We ran ωB97X-D3(BJ) on gaseous SiClBr3⁻ (doublet, anion of: tribromochlorosilane) and found that its largest Br–Si–Cl bond angle is 103 deg.